Simulation summary

| Crystal | Symmetry | Case | Theory | E_f [eV] |
|---|---|---|---|---|
| CaCu3S3 | R-3 | V_{Cu}^0 defect, in the copper-rich limit | DFT-r2SCAN | 0.93 |
| Al6C3N2 | R-3m | V_{Al}^0 defect, in the aluminum-rich limit | DFT-r2SCAN | 2.44 |
| orthorhombic silver indium sulfide | - | V_{S}^0 defect, in the sulfur-rich limit | DFT-r2SCAN | 2.11 |
| Ba3Ge2N2 | P21/m | V_{N}^0 defect, in the nitrogen-rich limit | DFT-r2SCAN | 1.23 |
| beta-zirconium oxide phosphate | - | V_{O}^0 defect, in the oxygen-rich limit | DFT-r2SCAN | 4.77 |
| Cu2GaGePS3 | Cm | V_{Cu}^0 defect, in the copper-rich limit | DFT-r2SCAN | 0.36 |
| ordered Cd0.2Zn0.8Se | I-4 | V_{Se}^0 defect, in the selenium-rich limit | r2SCAN+rVV10 | 3.44 |
| InMg2N4P | Pmn21 | V_{N}^0 defect, in the nitrogen-rich limit | DFT-r2SCAN | 3.40 |
| AlTaO4 (aluminum tantalate) | C2/m | V_{O}^0 defect, in the oxygen-rich limit | DFT-r2SCAN | 6.43 |
| Fe3Ir | Fm-3m | V_{Fe}^0 defect, in the iron-rich limit | DFT-r2SCAN | 1.75 |
| rhodonite (MnSiO3) | P-1 | neutral Mn vacancy, Mn-rich | r2SCAN+U | 4.33 |
| AgInTe4Zn2 | I-42m | V_{Ag}^0 defect, in the silver-rich limit | r2SCAN+rVV10 | 0.59 |
| Y(SH)2Cl | P21/m | neutral Y vacancy, Y-rich | r2SCAN+rVV10 | 8.37 |
| HfN2U | R-3m | V_{N}^0 defect, in the nitrogen-rich limit | DFT-r2SCAN | 4.54 |
| Ag2CuSbTe4 | I-42m | V_{Cu}^0 defect, in the copper-rich limit | r2SCAN+rVV10 | 0.42 |
| GeNY3 | Cmcm | V_{N}^0 defect, in the nitrogen-rich limit | DFT-r2SCAN | 4.05 |
| IrO4Ti | Cmmm | V_{O}^0 defect, in the oxygen-rich limit | DFT-r2SCAN | 3.76 |
| Ba3SiO5 | I4/mcm | neutral Ba vacancy, Ba-rich | r2SCAN+rVV10 | 6.91 |
| AgAlTe4Zn2 | I-42m | V_{Zn}^0 defect, in the zinc-rich limit | r2SCAN+rVV10 | 2.27 |
| Y4Pt3Si | Pmm2 | neutral Y vacancy, Y-rich | DFT-r2SCAN | 3.48 |
| ScMoO4 | Pbcn | neutral Sc vacancy, Sc-rich | DFT-r2SCAN | 6.86 |
| NPr2 | R-3m | V_{N}^0 defect, in the nitrogen-rich limit | r2SCAN+rVV10 | 3.74 |
| BaPt3Si | P4mm | V_{Ba}^0 defect, in the barium-rich limit | DFT-r2SCAN | 4.05 |
| Se4SiZn2 | I-4 | V_{Se}^0 defect, in the selenium-rich limit | DFT-r2SCAN | 2.90 |
| ordered GeTe0.875Se0.125 | R3m | V_{Ge}^0 defect, in the germanium-rich limit | r2SCAN+rVV10 | 0.12 |
| Ba3CaNb2O9 | P-3m1 | neutral O vacancy, O-rich | DFT-r2SCAN | 6.33 |
| CaCdO6Ti2 | R3 | V_{O}^0 defect, in the oxygen-rich limit | DFT-r2SCAN | 4.79 |
| CdHg2MgSe4 | I-42m | V_{Se}^0 defect, in the selenium-rich limit | r2SCAN+rVV10 | 2.12 |
| Al2Te2Se | Cc | neutral Se vacancy, Se-rich | r2SCAN+rVV10 | 2.49 |
| cubic perovskite BaNbO3 | Pm-3m | V_{O}^0 defect, in the oxygen-rich limit | DFT-r2SCAN | 6.78 |
| MnRu3 | P63/mmc | neutral Mn vacancy, Mn-rich | DFT-r2SCAN | 2.97 |
| O5TaV | C2/c | Vac_{V}^0 defect, in the vanadium-rich limit | r2SCAN+U | 11.49 |